Calculated properties

Q: What does HSE06 give for TlBF4 (I41/amd)?
A: The magnetic moment per atom is 0.00 μ_B/atom.

Task: estimate the PBE result for cubic Ca₂PtSn (Fm3̄m, No. 225).
Answer: magnetic moment per atom 0.00 μ_B/atom